DFT results

## GaAl4B3P8 (space group Cm), neutral P vacancy (site 5 of 6), 32-atom cell
r²SCAN+rVV10 results
remark: doubtful: the moment doesn't fit the electron count, so bands are partly filled on this k-mesh
net magnetic moment of the simulation cell (spin only): 0.562 Bohr magnetons
maximum local spin moment: 0.172 Bohr magnetons